With r2SCAN+U, Reuss's bound at 300 K, we obtain for B₆FeO₁₃Zn₃ [Cm] a bulk modulus at 300 K (Reuss average, r2SCAN+U) of 191.4 GPa.